[OFR2] PuGa6 in P4/nbm (remark: not the ground state): N(E) within ~0.4 eV of EF = 0.852 states/eV per atom, spin polarization near EF = 68.31 %, highest spin magnetic moment among all atomic sites = 5.153 μB
[SOGGA] tetragonal B2CCaPt2 in #139, neutral native platinum interstitial, simulation box of 30 atoms: N(E) within ~0.4 eV of EF = 0.194 states/eV per atom
[r2SCAN+D3(BJ)-ATM] tetragonal Ag2InY5 in #140, neutral yttrium vacancy (14-fold site), simulation box of 32 atoms: N(E) within ~0.4 eV of EF = 1.109 states/eV per atom
[HSE12] D019 Ir3W, antimony at the tungsten position, 25% Sb substitution: N(E) within ~0.4 eV of EF = 0.385 states/eV per atom
[HISS] Ti5Ta5W2 in C2/m, neutral W-on-Ta antisite (site 3 of 3), 36-atom cell: N(E) within ~0.4 eV of EF = 0.869 states/eV per atom
[HSE12s] monoclinic CoNi6RuSi8 in #6, aluminum at the silicon position (site 7 of 8), 1 in every 16 substituted: N(E) within ~0.4 eV of EF = 0.163 states/eV per atom
[PBEsol] hexagonal C2Nb4SnZn in #187: N(E) within ~0.4 eV of EF = 0.489 states/eV per atom
[PBEsol] Ta3Rh in Pm-3n, neutral Rh vacancy, 32-atom cell: N(E) within ~0.4 eV of EF = 0.763 states/eV per atom
[optPBE-vdW] hexagonal Hf2Zr7 in #189, tantalum at the zirconium position (11-fold site), 1 in every 21 substituted: N(E) within ~0.4 eV of EF = 1.216 states/eV per atom
[HSE06] cubic Cs2F6Hg in #225, neutral native cesium interstitial, simulation box of 36 atoms (remark: doubtful: the run may have ended in a false, metastable or unconverged electronic or spin state): N(E) within ~0.4 eV of EF = 0.483 states/eV per atom
[AM05] CeRu2Ge2 in I4/mmm: N(E) within ~0.4 eV of EF = 1.753 states/eV per atom, spin polarization near EF = 34.72 %, highest spin magnetic moment among all atomic sites = 0.445 μB; vs lab value: ordered moment 1.98 μB (for Ce)
[r2SCAN] tetragonal CuY3 in #123: N(E) within ~0.4 eV of EF = 1.258 states/eV per atom
[PBEsol] cubic Ag3Te in #221 (remark: doubtful): N(E) within ~0.4 eV of EF = 0.215 states/eV per atom
[r2SCAN+D3(BJ)-ATM] trigonal K3O9ScTa2 in #164: N(E) within ~0.4 eV of EF = 0.550 states/eV per atom
[mBEEF] hexagonal AsRhSr in #194, barium at the strontium position, 1 in every 8 substituted: N(E) within ~0.4 eV of EF = 0.755 states/eV per atom
[PBEsol] hexagonal AgCo3Cu3 in #186: N(E) within ~0.4 eV of EF = 0.734 states/eV per atom, spin polarization near EF = -53.04 %, highest spin magnetic moment among all atomic sites = 1.602 μB
[LAK] hexagonal Ga2Hf6Ni in #189: N(E) within ~0.4 eV of EF = 0.830 states/eV per atom
[LDA] cubic Fe4Ga4Y3 in #217: N(E) within ~0.4 eV of EF = 1.031 states/eV per atom, spin polarization near EF = -14.95 %, highest spin magnetic moment among all atomic sites = 0.659 μB
[HSE03] trigonal In3Ni2 in #164, sodium at the nickel position, 1 in every 12 substituted: N(E) within ~0.4 eV of EF = 0.281 states/eV per atom
[r2SCAN] hexagonal BiC2SnY4 in #187, neutral yttrium vacancy (site 1 of 2), simulation box of 32 atoms: N(E) within ~0.4 eV of EF = 0.411 states/eV per atom
[r2SCAN] Sr2TaNb4CO8 in Fmm2, middle pair: N(E) within ~0.4 eV of EF = 0.175 states/eV per atom
[r2SCAN] orthorhombic GaPd4Sn3Y2 in #21, copper at the palladium position (site 2 of 3), 1 in every 12 substituted: N(E) within ~0.4 eV of EF = 0.452 states/eV per atom
[LDA] orthorhombic AlCeNiSi3 in #63 (remark: doubtful: the average over energy may be far from the value at the Fermi level itself, and can even change the other way): N(E) within ~0.4 eV of EF = 0.944 states/eV per atom
[N12] orthorhombic Cu4La2MgSi3 in #21, aluminum at the silicon position (5-fold site), 1 in every 9 substituted: N(E) within ~0.4 eV of EF = 0.482 states/eV per atom
[HSE06] tetragonal AlCa2Ge3Pd4 in #115, neutral native palladium interstitial, simulation box of 30 atoms: N(E) within ~0.4 eV of EF = 0.378 states/eV per atom
[r2SCAN+rVV10] B20 AlPt, tantalum at the platinum position, 1 in every 32 substituted: N(E) within ~0.4 eV of EF = 0.215 states/eV per atom
[r2SCAN] triclinic CoCu4Pt2 in #1: N(E) within ~0.4 eV of EF = 0.483 states/eV per atom, spin polarization near EF = -35.99 %, highest spin magnetic moment among all atomic sites = 1.995 μB
[LDA] monoclinic Ag8Cu2Mn in #12: N(E) within ~0.4 eV of EF = 0.324 states/eV per atom, spin polarization near EF = -16.66 %, highest spin magnetic moment among all atomic sites = 3.910 μB
[MS2] ThCr2Si2-type BaRu2As2 in I4/mmm: N(E) within ~0.4 eV of EF = 0.397 states/eV per atom
[PBEsol] ScRh2Si2 in I4/mmm, Pt substituting for Rh, 1 in 10: N(E) within ~0.4 eV of EF = 0.437 states/eV per atom
[PBEsol] CuMoO4-III in P-1, Mg substituting for Cu, 1 in 4 (remark: not the ground state): N(E) within ~0.4 eV of EF = 0.223 states/eV per atom, spin polarization near EF = -23.11 %, total magnetic moment per cell = 2.939 μB, highest spin magnetic moment among all atomic sites = 0.588 μB
[r2SCAN] tetragonal FePt2Ti in #123, nickel at the iron position, 1 in every 8 substituted (remark: doubtful): N(E) within ~0.4 eV of EF = 0.458 states/eV per atom, spin polarization near EF = -64.76 %, total magnetic moment per cell = 13.06 μB, highest spin magnetic moment among all atomic sites = 2.862 μB